Simulation summary

baddeleyite-type HfO₂, Zr on the Hf site, net spin 0 μB at charge 0 and 1 μB at charge -1; r²SCAN (remark: one charge would lose its carrier to a band; this method missed its lab check); (0/−) charge transition level above the VBM 4.71 eV; (0/−) charge transition level below the CBM -0.13 eV